First-principles data

cubic diamond (C), I_C, charge +1 by HSE06 (partly with r2SCAN force constants) + T-matrix (remark: not checked against measurements; from a small supercell, whose images affect the defect strongly; the force constants are rough) => phonon-scattering resonance frequency f_res 5.7 THz
wurtzite ZnO (space group P63mc), interstitial H, charge +1 by PBEsol (partly with r2SCAN force constants) + T-matrix (remark: not checked against measurements; the defect's scattering is probably a little low; a weak resonance can come from the cell's size; rough, as an atom is too loosely held to be harmonic) => phonon-scattering resonance frequency f_res 1.5 THz
4H-SiC, Hf_C, 4H polytype, hexagonal (h) C site, charge +2, Hf relaxed off the site, like an interstitial beside a vacancy by r2SCAN + T-matrix (remark: not checked against measurements; the defect's scattering is probably a little low; a weak resonance can come from the cell's size) => phonon-scattering resonance frequency f_res 3.4 THz
β-Si3N4, O_i, neutral by r2SCAN + T-matrix (remark: not checked against measurements; this method makes the pure crystal's conductivity far too high) => phonon-scattering resonance frequency f_res 5.4 THz
cubic BAs, Hf_B, charge +1, Hf relaxed off the site by PBEsol (partly with r2SCAN force constants) + T-matrix (remark: not checked against measurements; from a small supercell, whose images affect the defect strongly) => phonon-scattering resonance frequency f_res 2.3 THz
wurtzite AlN (space group P63mc), Ta on Al's site, charge +2 by HSE06 (partly with r2SCAN force constants) + T-matrix (remark: not checked against measurements; the defect's scattering is probably a little low; a weak resonance can come from the cell's size) => phonon-scattering resonance frequency f_res 3.3 THz
BN (space group F-43m), Na on B's site, charge +1, 3 unpaired electrons by PBEsol (partly with r2SCAN force constants) + T-matrix (remark: not checked against measurements; the defect's scattering is probably a little low; a weak resonance can come from the cell's size; leaves out scattering by the defect's spin or reorientation; from a small supercell, whose images affect the defect strongly) => phonon-scattering resonance frequency f_res 4.8 THz
ZB InP, H_i, charge +1 by HSE06 (partly with r2SCAN force constants) + T-matrix (remark: not checked against measurements; the defect's scattering is probably a little low; a weak resonance can come from the cell's size; rough, as an atom is too loosely held to be harmonic) => phonon-scattering resonance frequency f_res 1.3 THz
rock-salt MgO, S_O, neutral by PBEsol (partly with r2SCAN force constants) + T-matrix (remark: not checked against measurements) => phonon-scattering resonance frequency f_res 6.6 THz
ZnInGaO4 (zinc indium gallium oxide) (space group R3m), Cr_Zn, ordered model, charge +2, 2 unpaired electrons by HSE06 (partly with r2SCAN force constants) + T-matrix (remark: not checked against measurements; the defect's scattering is probably a little low; a weak resonance can come from the cell's size; leaves out scattering by the defect's spin or reorientation; the real, disordered material conducts heat much less well) => phonon-scattering resonance frequency f_res 2.3 THz
B3 AlP, B_Al, neutral by PBEsol (partly with r2SCAN force constants) + T-matrix (remark: not checked against measurements) => phonon-scattering resonance frequency f_res 6.1 THz
alpha-Al2O3 (space group R-3c), As on Al's site, neutral by r2SCAN + T-matrix (remark: not checked against measurements) => phonon-scattering resonance frequency f_res 4.8 THz
zinc-blende GaAs, Si_i, charge +2 by PBEsol (partly with r2SCAN force constants) + T-matrix (remark: not checked against measurements; the defect's scattering is probably a little low; a weak resonance can come from the cell's size; from a small supercell, whose images affect the defect strongly) => phonon-scattering resonance frequency f_res 3.6 THz
zinc-blende BP (space group F-43m), W_B, charge -1 by PBEsol (partly with r2SCAN force constants) + T-matrix (remark: not checked against measurements; from a small supercell, whose images affect the defect strongly) => phonon-scattering resonance frequency f_res 2.9 THz
diamond-cubic Ge (space group Fd-3m), Br on Ge's site, charge +1 by PBEsol (partly with r2SCAN force constants) + T-matrix (remark: not checked against measurements; rough, as its electronic state depends on the k-points; the host's gap nearly or wholly closes in this functional) => phonon-scattering resonance frequency f_res 1.3 THz
B3 AlAs, Mg_i, charge +2 by PBEsol (partly with r2SCAN force constants) + T-matrix (remark: not checked against measurements; the defect's scattering is probably a little low; a weak resonance can come from the cell's size) => phonon-scattering resonance frequency f_res 4.2 THz
AlSb (space group F-43m), Zn on Al's site, charge -1 by r2SCAN + T-matrix (remark: not checked against measurements; the defect's scattering is probably a little low; a weak resonance can come from the cell's size) => phonon-scattering resonance frequency f_res 1.6 THz
corundum-type Ga2O3, As_O, charge -1 by HSE06 (partly with r2SCAN force constants) + T-matrix (remark: not checked against measurements; the defect's scattering is probably a little low; a weak resonance can come from the cell's size) => phonon-scattering resonance frequency f_res 1.8 THz